Computed values

Task: estimate the rev-vdW-DF2 result for the (11-20) surface of K2PbSnAs2 (P3m1) (8.4 Å film).
Answer: E_vac − E_CBM 2.82 eV